Na2LaYTeS3 (space group Pm) / HSE06 (remark: doubtful: it includes the strain energy of another functional's geometry) / energy of mixing from Na2LaYS4 and Na2LaYTe4 in the P2/m structure: 41.83 meV/atom